DFT results

At the r2SCAN ΔSCF on r2SCAN+rVV10 geometries level, a surface Ir atom (bonded to H and 9 Ir, and to C of the adsorbate; 0.3 Å above the adsorbate-free surface's top heavy atom) beside the adsorbed product of the step C5H5* → C5H4* + H* (earlier: Cp is adsorbed alone) on bare Ir(111) (coverage 0.98 per nm²) (remark: its lab check passed, but had no case like this; the product may have lower forms) shows an Ir 4f7/2 binding energy (referenced to the Fermi level, calibrated to one measured line) of 60.60 eV, an EB(Ir 4f7/2) − EB(substrate Ir 4f7/2) of -0.21 eV, an initial-state contribution to the Ir 4f7/2 core-level shift relative to the substrate peak of -0.35 eV and an Ir 4f7/2 XPS shift due to final-state effects, measured from the substrate's own peak of 0.14 eV.